## Y3PdNiCuSi3 (space group P-6), +2.4% biaxial strain in the (0001) plane, other dimensions held
HSE06 results
computed bandgap energy: 0.0 eV

## Ge3Si (space group C2/m), +1.5% uniaxial strain along [100], other dimensions held
r²SCAN results
computed bandgap energy: 0.6 eV